At the LAK on r²SCAN geometries level, an O atom (neighbours Ga at 1.79 Å (which has 4 O), In at 2.09 Å (5 O), In at 2.21 Å (4 O); 2.82 Å from the defect) at an O vacancy (charge 0; the missing O was bonded to 1 In, 1 Ga and 1 Zn; nearest metals In at 1.5 Å, Zn at 1.7 Å, Ga at 2.7 Å, Zn at 2.9 Å and Zn at 3.5 Å) in amorphous InGaZnO$_{4}$ with a low mass density of 4.75 g cm⁻³ (remark: such values missed their lab check; a learned potential made the glass; includes a lasting rearrangement of the glass) shows a quadrupole coupling C_Q of ¹⁷O of 4.11 MHz and a field-gradient asymmetry η of 0.61.